DFT (PBEsol) run on Si self-diffusion along the Σ5 (001) twist grain boundary in diamond-cubic Si, defect charge state 0 (remark: not checked against measurements) finished: Si monovacancy formation energy = 1.51 eV, SIA formation energy of Si = 1.95 eV